First-principles data

r2SCAN+rVV10 predicts that wurtzite SiC has a theoretical band gap of 2.60 eV. When it is measured, the band gap is 3.3 eV (2H). HSE06 gives Pb2FeOsO6 [I4mm] a theoretical band gap of 1.73 eV. HSE06 gives CsW2(NO2)F14 [Pa-3] a theoretical band gap of 5.71 eV. G0W0 with spin-orbit coupling gives triclinic Li2Cd3GeTe3Se2S [P1] a theoretical band gap of 1.97 eV. HSE06 predicts that tetragonal ordered MgGe0.5Si0.5As2 [I-4] has a theoretical band gap of 1.83 eV. r2SCAN0 gives Rb4Re2O9 [C2/c] a theoretical band gap of 5.03 eV. HSE06 gives monoclinic Na2PdV2O7 [C2/c] a theoretical band gap of 2.59 eV. r2SCAN+rVV10 predicts that RbLi2I2Br [Pmn21] has a theoretical band gap of 4.58 eV. r2SCAN+rVV10 gives triclinic (C2H6)(CH4)(HCl)2(PCl2F) [P1] a theoretical band gap of 5.10 eV. HSE06 gives rhombohedral HfSnO3 [R-3] a theoretical band gap of 3.30 eV. HSE06 predicts that Li4Sr3Ge2N6 [C2/m] has a theoretical band gap of 3.33 eV. HSE06 gives tetragonal GeO2 [I4_1/amd] a theoretical band gap of 4.56 eV. Experimentally, GeO2 (rutile, P42/mnm) has a band gap of 4.68 eV. HSE06 predicts that monoclinic Tb2OBr3 [C2/m] (remark: 4f levels left out) has a theoretical band gap of 1.48 eV. DD-RSH-CAM with spin-orbit coupling predicts that cubic AcAlO3 [Pm-3m] has a theoretical band gap of 6.55 eV. HSE06 predicts that spinel Mg2GeO4 has a theoretical band gap of 5.23 eV. Experiment gives Mg2GeO4 (spinel, Fd-3m) an optical gap of 5.1 eV (film, spectroscopic ellipsometry). r²SCAN gives cubic CoBe4Al [F-43m] a theoretical band gap of 0.56 eV. DD-RSH-CAM predicts that B2O3 [Aea2] has a theoretical band gap of 12.63 eV. When B2O3 (amorphous) is measured, the optical gap is 7.2 eV (UV absorption edge). HSE06 gives TiGeO4 [P2/c] a theoretical band gap of 3.94 eV. HSE06 predicts that tetragonal HgCd2SeS2 [I-4m2] has a theoretical band gap of 1.30 eV. HSE06 gives orthorhombic ordered ZnTe0.8S0.2 [Imm2] a theoretical band gap of 1.97 eV. HSE06 predicts that rhombohedral NaAlSi3As2 [R3m] has a theoretical band gap of 0.70 eV. HSE06 predicts that tetragonal Ba2Ca2Zn3As3F5 [P4/nmm] has a theoretical band gap of 0.70 eV. HSEsol gives trigonal Ga2AlAs3 [P3m1] a theoretical band gap of 1.67 eV. PBEsol predicts that cubic TiCoRuAl [F-43m] has a theoretical band gap of 0.00 eV.